Calculated properties

Task: estimate the r²SCAN result for Sc6MgAg5 in Immm, #71.
Answer: mean Bader charge (Sc) 1.47 e, mean Bader charge (Mg) 0.92 e and mean Bader charge (Ag) -1.95 e

Task: estimate the r²SCAN result for LaPtZn3 in Cmcm, #63.
Answer: mean Bader charge (La) 1.59 e, mean Bader charge (Pt) -1.41 e and mean Bader charge (Zn) -0.06 e

Task: estimate the r²SCAN result for MgHfSn2 in R-3m, #166.
Answer: mean Bader charge (Mg) 1.48 e, mean Bader charge (Hf) 0.85 e and mean Bader charge (Sn) -1.17 e

Q: What does r²SCAN+U give for Ba2CoF6 in I4/mmm, #139?
A: The mean Bader charge (Ba) is 1.72 e, the mean Bader charge (Co) is 1.52 e and the mean Bader charge (F) is -0.83 e.

Q: What does r²SCAN give for Co4RhIr in Immm?
A: The mean Bader charge (Co) is 0.29 e, the mean Bader charge (Rh) is -0.40 e and the mean Bader charge (Ir) is -0.74 e.

Task: estimate the r²SCAN result for CaZn4Ga3 in P4/mmm, #123.
Answer: mean Bader charge (Ca) 1.40 e, mean Bader charge (Zn) 0.00 e and mean Bader charge (Ga) -0.47 e

Q: What does r²SCAN give for YTi2Pt2 in I4/mmm, #139?
A: The mean Bader charge (Y) is 1.74 e, the mean Bader charge (Ti) is 1.40 e and the mean Bader charge (Pt) is -2.27 e.

Q: What does r²SCAN+rVV10 give for Cs3Rb4NaI8 in R-3m?
A: The mean Bader charge (Cs) is 0.80 e, the mean Bader charge (Rb) is 0.83 e, the mean Bader charge (Na) is 0.90 e and the mean Bader charge (I) is -0.83 e.

Q: What does r²SCAN give for YAgGa6 in P4/mmm, #123?
A: The mean Bader charge (Y) is 1.68 e, the mean Bader charge (Ag) is -0.56 e and the mean Bader charge (Ga) is -0.19 e.

Task: estimate the r²SCAN result for Tl2Rh2US6 in C2/m, #12.
Answer: mean Bader charge (Tl) 0.62 e, mean Bader charge (Rh) 0.58 e, mean Bader charge (U) 2.08 e and mean Bader charge (S) -0.75 e

Task: estimate the r²SCAN+rVV10 result for Cs2Mg2S3 in C2/m, #12.
Answer: mean Bader charge (Cs) 0.79 e, mean Bader charge (Mg) 1.67 e and mean Bader charge (S) -1.64 e

Q: What does r²SCAN+rVV10 give for La6Sn2GeTe3 in C2/m, #12?
A: The mean Bader charge (La) is 1.55 e, the mean Bader charge (Sn) is -1.73 e, the mean Bader charge (Ge) is -1.88 e and the mean Bader charge (Te) is -1.32 e.